When ordered CdSe0.5S0.5 (Ima2, No. 46) is calculated with HSE06@PBE, the calculated band gap is 1.5 eV.